Simulation summary

ordered CdTe0.25Se0.75 (P-43m) by r2SCAN+rVV10 => compression modulus 51 GPa
LiTaO2 (Cm) by r2SCANh => formation enthalpy -2.37 eV/atom
Hg2Nb2O7 pyrochlore by an optimally tuned hybrid (PBE-based, with a spin-orbit correction) => computed E_g^dir − E_g (optimally tuned hybrid) 0.58 eV
Ca5V3O13 (P-1) by r2SCAN+U => crystal density 3.32 g/cm³, decomposition energy ΔE_d (compound minus competing phases) -12 meV per atom
chalcopyrite ZnSnP2 (I-42d) by r2SCAN => electronic part of the relative permittivity at the r²SCAN level 10.53 [lab value: electronic permittivity = 8.08 (chalcopyrite, 300 K)]
Mn8CoNiPt6 (Cmcm), (021) slab by r2SCAN => E_surf 1.75 J/m²
LiCa2ZnAsTe2 (R3m) by HSE06 => magnetization M 0.00 μ_B/atom
CdZnSi2As4 (I-42m) by HSEsol => computed VBM–CBM gap 0.60 eV
Sr8InSn7O24 (P-1) by r2SCANh => magnetization M 0.00 μ_B/atom
VCoP (Pnma), (210) slab, slab: large by RPBE => E_ads(C) from RPBE 2.29 eV
Ni3Ga2Ge3O12 (C2/m) by HSE06 => computed VBM–CBM gap 3.17 eV
Ba20OTe19 (P-1) by r2SCAN+rVV10 => magnetization M 0.00 μ_B/atom
Cs4In3AlTe8 (Cc) by HSE06 => computed VBM–CBM gap 2.30 eV
Ca4Y7Bi4NbS8 (P3m1), (01-11) slab by r2SCAN (remark: on the Ca2Y3Bi2S4 side of (01−11), with the saddle 0.02 eV below the gas) => r²SCAN barrier height E_b for dissociative chemisorption of gaseous H2 0 eV
BaRh2Se4 (Pmmn) by r2SCAN+rVV10 => magnetization M 0.00 μ_B/atom
BeSiN2 (P4_12_12) by HSE06 => computed VBM–CBM gap 6.40 eV
Ti2FePd (Fm-3m), (211) surface by r2SCAN => E_surf 2.02 J/m²
NaBa4Cu3S4F4 (P-42m), (112) surface by r2SCAN => E_surf 0.42 J/m²
Ra3GaN3 (Pnma), (010) slab by r2SCAN => E_surf 0.39 J/m²
Nb7V8O28(PO4) (P1) by r2SCAN+U (remark: the magnetic order is undecided) => magnetization M 0.08 μ_B/atom
ordered Ga0.5Al0.5Sb (R3m), (11-20) slab by r2SCAN+rVV10 => ionisation energy 4.89 eV
Mg12C15H16Cl24 (P3) by r2SCAN => mean atomic volume 16.6 Å3/atom
CdBeSe2 (Pna2_1) by HSE06 => computed minimum direct band gap 2.86 eV
CuTaW3O12 (P-1) by HSE06 => computed minimum direct band gap 1.33 eV, crystal density 7.65 g/cm³, decomposition energy ΔE_d (compound minus competing phases) 43 meV per atom
W23Sn3Bi3 (Pma2) by r2SCAN+rVV10 => magnetization M 0.00 μ_B/atom
Na3VO4 (Pmn2_1) by r2SCAN => compression modulus 50 GPa
La3Cu3As4 (I-43d) by HSE06 => computed minimum direct band gap 0.93 eV
AgPt2O6 (P4_2/mnm), (110) slab by r2SCAN => E_surf 1.06 J/m²
Cd2B2O5 (P-1) by r2SCAN+U, scaled to measurement => r²SCAN+U emission energy E_em of Mn²⁺ 2.00 eV
Fe3CoRh4 (P4/mmm) by r2SCAN => formation enthalpy -0.18 eV/atom
TaFeCo (Imma) by r2SCAN => formation enthalpy -0.09 eV/atom
RhPO4 (Pnma) by TASK => computed TASK band gap indirectness (E_dir − E_g) 0.03 eV